We ran DFT (PBEsol) on monoclinic ordered Ga0.25Al0.75N (Pm, #6) (+2% biaxial strain in the (010) plane) and found that its lattice constant a is 5.144 Å, its lattice constant b is 3.095 Å, its lattice constant c is 5.526 Å, its density is 3.901 g/cm³, its mean distance to the nearest neighbour is 1.912 Å and its shortest distance from N to its first shell of neighbours is 1.902 Å.
When tetragonal NaPb (P4/mmm, #123) is calculated with DFT (PBEsol), the lattice constant a is 3.330 Å, the lattice constant c is 4.955 Å, the density is 6.956 g/cm³ and the mean distance to the nearest neighbour is 3.330 Å.